Computed values

ωB97M-V//r2SCAN+rVV10 run on Si0.5Ge0.5(100)-(2×1), with one H on each dimer atom, reaction Si-H* + Sn(NMe2)4 → Si-Sn(NMe2)3* + HNMe2 (ligand exchange on a hydrogen-ended surface), 1.22 nm² cell (remark: not checked against measurements; includes a rearrangement after desorption; one random arrangement of the alloy) finished: desorption energy E_des (gaseous product) = -0.12 eV
ωB97M-V//r2SCAN+rVV10 run on β-Si3N4(0001) with 6.0 × 10^14 cm⁻² NH2 and 6.0 × 10^14 cm⁻² NH, etch step (*N)2(*NH)SiF + HF(g) + H2O(g) → (*N)(*NH)SiF2 + *NH + H2O(g) (HF breaking the Si-N back bond (to *N), with H2O as the proton's relay), lateral cell area of 1.50 nm² (remark: not checked against measurements; a better way to the gas may need less) finished: desorption energy of the product molecule = 0.44 eV
rev-vdW-DF2//r2SCAN+rVV10 run on H-terminated Si(110) (one H per surface Si atom), etch step (*Si)SiCl3 → *SiCl + SiCl2(g) (SiCl2 leaving; once the site has reacted with 2 HCl), periodic slab with a lateral area of 1.25 nm² (remark: r2SCAN+rVV10 missed its lab check on desorption; may include the relief of strain in an etched pit; other bonds change too) finished: desorption energy E_des of the volatile product = 0.40 eV
HSE06-D3(BJ)//r2SCAN+rVV10 with a ωB97M-V cluster correction run on α-cristobalite SiO2(101) slab with 4.9 single Si–OH groups per square nanometer of surface, reaction Ga-O-H* + SiH(NMe2)3 → Ga-O-SiH(NMe2)2* + HNMe2 (next cycle's ligand exchange; following O-H* + GaMe3 → O-GaMe2* + CH4 and then O-GaMe2* + H2O → O-GaMe(OH)* + CH4 and then O-GaMe(OH)* + H2O → O-Ga(OH)2* + CH4; the grafted Ga is bonded to one O and one OH of the surface), periodic cell with a 1.63 nm² cross section (remark: not checked against measurements; includes a rearrangement after desorption; the by-product is still bonded; the starting surface has a lower form) finished: desorption energy of the gaseous byproduct = -0.38 eV
r2SCAN+rVV10 run on θ-TaN(0001) capped by a complete NH layer in place of the next N plane, reaction N-H* + Ta(NtBu)(NEtMe)3 → N-Ta(NtBu)(NEtMe)2* + HNEtMe (first ligand exchange), 0.89 nm² slab cell (remark: not checked against measurements; includes a rearrangement after desorption; its electronic state is in doubt) finished: desorption energy E_des (gaseous product) = -0.06 eV
r2SCAN+rVV10 run on bare hexagonal La2O3(0001), etch step *OH + *OH → *O + H2O(g) (H2O forming from OH and a neighbouring OH; once the site has reacted with 2 HF), periodic slab with a lateral area of 1.20 nm² (remark: not checked against measurements; other bonds change too) finished: desorption energy E_des of the volatile product = 0.81 eV
rev-vdW-DF2//r2SCAN+rVV10 run on GaN(10-10), with one F on each top Ga and one H on each top N, etch step *GaF + *NH + HF(g) + HF(g) → *GaF-F + *NH-H + HF(g) (HF splitting its H-F bond over GaF and NH, with a second HF as the proton's relay), 0.99 nm² cell (remark: not checked against measurements; a better way to the gas may need less) finished: desorption energy E_des of the volatile product = 0.46 eV
RPBE//r2SCAN+rVV10 run on bare rutile SnO2(110), etch step *Sn + *OH + HBr(g) → *Sn-Br + H2O(g) (HBr turning OH into H2O; once the site has reacted with 1 HBr), 1.29 nm² cell (remark: not checked against measurements; a better way to the gas may need less; sensitive to the slab's thickness) finished: desorption energy E_des of the volatile product = 1.35 eV
HSE06-D3(BJ)//r2SCAN+rVV10 with a ωB97M-V cluster correction run on otherwise hydrogen-covered germanium (001)-(2×1) surface, reaction SnH2* → Sn* + H2(g) (elimination from an adsorbed fragment; the group's H leaves with one of its own H atoms) bridging neighbouring atoms of two dimers in one row (Ge and Ge), 2.56 nm² slab cell (remark: not checked against measurements; includes a rearrangement after desorption) finished: desorption energy E_des (gaseous product) = -0.25 eV
rev-vdW-DF2//r2SCAN+rVV10 run on AlN(10-10) with each topmost Al capped by one OH and each topmost N by one H, etch step *Al + *NH2 + HCl(g) → *Al-Cl + NH3(g) (HCl turning NH2 into NH3; once the site has reacted with 1 HCl), periodic slab with a lateral area of 0.93 nm² (remark: not checked against measurements; a better way to the gas may need less; includes a rearrangement after desorption; includes the relief of any strain from the step before; other bonds change too; the surface is metastable, as it has a lower form) finished: desorption energy E_des of the volatile product = 0.16 eV
rev-vdW-DF2//r2SCAN+rVV10 run on InF3 surface with (01-12) orientation, ligand transfer F* + Si(CH3)3(NMe2) → NMe2* + SiF(CH3)3, which hands NMe2 to a top In atom (originally bonded to 6 F), lateral cell area of 1.17 nm² (remark: not checked against measurements; includes a rearrangement after desorption) finished: desorption energy of the product molecule = -0.14 eV
rev-vdW-DF2//r2SCAN+rVV10 run on hydroxylated α-Al2O3(0001) surface bearing 15.3 bridging OH per nm², reaction O-H* + O-B(OH)2* → (O)2B(OH)* + H2O (condensation; following O-H* + BCl3 → O-BCl2* + HCl and then O-BCl2* + H2O → O-BCl(OH)* + HCl and then O-BCl(OH)* + H2O → O-B(OH)2* + HCl; the grafted B is bonded to one O of the surface), periodic cell with a 1.37 nm² cross section (remark: not checked against measurements; includes a rearrangement after desorption) finished: desorption energy of the gaseous byproduct = -0.17 eV
ωB97M-V//r2SCAN+rVV10 run on hydroxylated anatase-phase TiO2(001) at a terminal OH density of 4.7 nm⁻², etch step *Ti + *OH + HCl(g) → *Ti-Cl + H2O(g) (HCl turning OH into H2O), lateral cell area of 1.28 nm² (remark: not checked against measurements; a better way to the gas may need less) finished: desorption energy of the product molecule = 1.63 eV
HSE06-D3(BJ)//r2SCAN+rVV10 run on OH-covered amorphous InGaZnO4 (6.9 nm⁻²), etch step *Zn + *OH + HF(g) → *Zn-F + H2O(g) (HF turning OH into H2O, with its F going to Zn), lateral cell area of 1.16 nm² (remark: not checked against measurements; a better way to the gas may need less; one patch of a glass that a learned potential made; the surface is metastable, as it has a lower form) finished: desorption energy of the product molecule = 1.44 eV
r2SCAN+rVV10 run on LiF(100), ligand transfer F* + Htfac → tfac* + HF (tfac = trifluoroacetylacetonate), which hands tfac to a top Li atom (originally bonded to 5 F), 1.18 nm² cell (remark: not checked against measurements; includes a rearrangement after desorption; the ligand ends on another atom) finished: desorption energy of the product molecule = -0.16 eV